Calculated properties

compound  system  method  remark  result
formation of HCO* and H* from HCHO* on the Rh(111) slab with EtCp preadsorbed at a surface density of 1.9 nm⁻²  in-plane cell area 1.57 nm²  r2SCAN+rVV10//rev-vdW-DF2  the same calculation in rev-vdW-DF2 missed its lab check on clean surfaces' barriers; the slab's lower magnetic state isn't used  activation barrier from the adsorbed reactant 0.06 eV; reverse activation barrier from the separately adsorbed products 0.79 eV
substitutional Ge on the Ta site in amorphous Ta50Si20N30  mean of the per-site values  DFT (r2SCAN)  not checked against measurements; a learned potential made the glass  substitution energy (against bulk Ge and bulk Ta) 2.24 eV
isolated HCl molecule on free-standing 1L h-BN with an 16-atom pyrene-type pore whose 10 rim atoms are each bonded to one H  the two faces of the relaxed defect are inequivalent, one labelled upper  r2SCAN+rVV10  r2SCAN+rVV10 missed its lab check on the few such cases measured  adsorption energy (in its physisorption well on the upper side, negative if bound) -0.257 eV
substitutional Ag on the Ti site in amorphous TiSi  mean of the per-site values  DFT (r2SCAN)  not checked against measurements; a learned potential made the glass; some hops differ from the host atom's; only 2 sites gave a value; sites were chosen for an easy hop of the host's atom  binding energy to a neighbouring Ti vacancy (positive if they attract) 0.24 eV
V_O–F complex near the o-Hf0.5Zr0.5O2(100)/a-SiO2 interface  depth into orthorhombic Hf0.5Zr0.5O2 from interface 1: 1.8 Å  hybrid DFT (HSE06)  one site in one model; not checked against measurements  binding energy (positive if bound) relative to interstitial F 3.5 Å into the orthorhombic Hf0.5Zr0.5O2 (Fermi level at the CBM of orthorhombic Hf0.5Zr0.5O2) -0.13 eV
β-Si3N4(0001) facet functionalized with F at 6.0/nm² and NH at 6.0/nm²  ligand transfer F* + SiCl3(CH3) → Cl* + SiFCl2(CH3), which hands Cl to a top Si atom (originally bonded to 3 N and 1 F), surface area of 1.50 nm² per cell  transition-state theory on ωB97M-V//r2SCAN+rVV10  r2SCAN+rVV10 missed its lab check on barriers  log10 of the rate of crossing the barrier in s⁻¹ (from the gas at 1 Torr, per free site, 150 °C) -22.7; log10 of the rate of crossing the barrier in s⁻¹ (from the gas at 1 Torr, per free site, 250 °C) -18.3; log10 of the rate of crossing the barrier in s⁻¹ (from the gas at 1 Torr, per free site, 350 °C) -15.3; log10 of the rate constant of crossing the barrier in s⁻¹ (from the adsorbed state, 150 °C) -16.0; log10 of the rate constant of crossing the barrier in s⁻¹ (from the adsorbed state, 250 °C) -10.8; log10 of the rate constant of crossing the barrier in s⁻¹ (from the adsorbed state, 350 °C) -7.2
Te-doped 2H-MoSe2 (P63/mmc) with 1% of Se sites substituted (3.2×10²⁰ cm⁻³)  neutral dopants periodically arranged in the layered bulk, cell fixed to the undoped r2SCAN+rVV10 one, spin-orbit interaction omitted  LAK on r2SCAN+rVV10 geometries  not checked against measurements  band velocity relative to the undoped band's (corrected for the array's band folding, conduction band, at the level that one electron per dopant would reach) 1.01; spectral weight kept by the unfolded band (conduction band, at the level that one electron per dopant would reach) 99 %; share of the band on Te (conduction band, at the level that one electron per dopant would reach) 0.5 %; share of the band on the replaced atom before doping (conduction band, at the level that one electron per dopant would reach) 0.2 %
the gas-phase dissociative ionization e⁻ + BMe2(Me-amd) → BMe(Me-amd) + CH3⁺ + 2 e⁻  Me-amd: N,N'-dimethylacetamidinato  B2GP-PLYP-D3(BJ)//ωB97X-D3(BJ)  not checked against measurements  thermochemical threshold energy at 0 K 13.15 eV
the gas-phase dissociative ionization e⁻ + Zr(tBu)(OMe)3 → Zr(OMe)3⁺ + tBu + 2 e⁻  -  PBE0-D3(BJ)//ωB97X-D3(BJ)  not checked against measurements  thermochemical threshold energy at 0 K 8.33 eV
amorphous In-Ga-Zn-O (In:Ga:Zn = 2:3:1)  Zn atom (bonded to 5 O; to 4 O without the defect; 2.34 Å from the defect) at interstitial H (charge -1; as a hydroxyl; nearest metals Zn at 2.3 Å, Zn at 2.4 Å, In at 2.6 Å, Ga at 2.6 Å and Ga at 2.7 Å)  LAK on r2SCAN geometries  such values missed their lab check; a learned potential made the glass; metals trap two of the electrons, and in HSE06 such forms are almost never as stable as charge +1; includes a lasting rearrangement of the glass  quadrupole coupling C_Q of ⁶⁷Zn -9.0 MHz
hydroxylated α-Al2O3(0001) surface with 15.3 bridging OH groups per nm²  band of the bend of OH bonded to two Al (the 2nd highest in wavenumber of 3 such; 5 modes per cell) at the reacting site after the step O-H* + (O)2MoF4* → (O)3MoF3* + HF (earlier: MoF6 binds at O-H and loses F as HF, then the grafted group loses F as HF to another O-H), in-plane cell area of 1.4 nm²  r2SCAN+rVV10  such values missed their lab check in r2SCAN+rVV10; the product may have lower forms  harmonic wavenumber (intensity-weighted mean) 907 cm-1; harmonic wavenumber with D in place of H 692 cm-1
gaseous AlCl3(NMe3)  name: trichloro(trimethylamine)aluminium  binary-encounter-Bethe (BEB) theory on G0W0 levels//ωB97X-D3(BJ)  not checked against measurements  total electron-impact ionization cross section at 12 eV 0.354 Å²; total electron-impact ionization cross section at 15 eV 3.00 Å²; total electron-impact ionization cross section at 20 eV 8.54 Å²; total electron-impact ionization cross section at 30 eV 16.4 Å²; total electron-impact ionization cross section at 50 eV 22.6 Å²; total electron-impact ionization cross section at 70 eV 23.7 Å²